Simulation summary

When a Si₂Ge≡Ge• centre near the SiO2/relaxed Si0.5Ge0.5(001) interface (0.5 Å into the Si0.5Ge0.5 from interface 2, total charge 0, reaction: Ge-H + NH3 → Ge-NH2 + H2) is calculated with r2SCAN+rVV10 (remark: one path at one site in one model; an end point may not be fully relaxed; not checked against measurements), the energy of the transition state with respect to a lone neutral passivated site and a free NH3 molecule is 1.19 eV and the final-state energy relative to the isolated neutral passivated site and gas-phase NH3 is 0.93 eV.